Calculated properties

## CdGaSbTe (R3m, no. 160)
r2SCAN+rVV10 and r2SCAN results
Fröhlich coupling constant α for electrons: 0.060
polaron binding energy E_pol (electron): 1.3 meV
electron polaron effective mass: 0.031 m0
Fröhlich α (holes): 0.179
hole polaron binding energy: 4.0 meV
polaron-renormalized hole effective mass: 0.33 m0